Calculated properties

double perovskite Sr₂AlTaO₆, neutral V(Sr) defect, 40 atoms/cell / PBEsol / calculated width of the largest electronic gap close to EF: 3.738 eV / calculated energy of the lowest unoccupied state relative to the highest occupied state: 0.000 eV
Pt2Mo-type VNi₂, (001)-oriented surface, slab thickness = 18.8 Å / PBEsol / average nearest-neighbour interatomic distance: 2.482 Å / film thickness measured between the outermost atomic centers: 17.44 Å / shortest interatomic contact: 2.475 Å
B11 ZrAg, (100)-oriented surface, slab thickness = 5.2 Å / LDA / mean density of states in a window of roughly ±0.2 eV centred on EF: 0.929 states/eV per atom
HfSnGeSiO₈ (C2) / PBEsol / mass density: 3.835 g/cm³ / average nearest-neighbour interatomic distance: 1.730 Å / lattice parameter a: 17.18 Å / lattice parameter b: 7.707 Å / unit-cell edge length c: 7.684 Å / β (conventional cell): 116.5 degrees
BiSbSeTe2 (P21/m), sheet, 1 layer / r2SCAN+D3(BJ) / cleavage energy: 0.3 J m⁻²
FeB-type HfSi, neutral V(Si) defect, in the silicon-rich limit, using a cell of 32 atoms / PET-OMAD-S (machine-learned potential) / defect formation enthalpy ΔHf: 2.2 eV
K₃As (P6₃/mmc), Ge(As) defect, on 1 of 6 sublattice sites / PBEsol (remark: doubtful: the moment doesn't fit the electron count, so bands are partly filled on this k-mesh) / M_tot per cell: 1.249 μB / largest atomic spin magnetic moment: 0.304 μB
Ni₄GeSi (Pmn2₁), (100)-oriented surface, slab thickness = 7.5 Å / LDA / workfunction: 5.2 eV
CuPt-ordered InAlP₂ (R3m), (112̄0)-oriented surface, slab thickness = 6.1 Å / MACE-MPA-0 (machine-learned potential) / surface energy per unit area: 0.7 J m⁻²
AlIn₃Sb₄ (P4̄3m) / MACE-MPA-0 (machine-learned potential) / Γ-point frequency of the computational cell's topmost phonon branch: 281.4 cm-1
WMoSe4 (P-6m2), Nb substituting for Mo, under -1.2% of biaxial strain in the (0001) plane, 1 in 4 / LDA (remark: doubtful: it includes the strain energy of another functional's geometry) / substitution energy E_sub: -0.4 eV
Sr₃AlN₃ (P6₃/m) / HSE06@PBE / calculated min. direct gap: 1.537 eV